{"compound": "pyrochlore Cd2Sb2O7", "method": "DFT (r2SCAN)", "magnetic moment [μB per atom]": 0.0}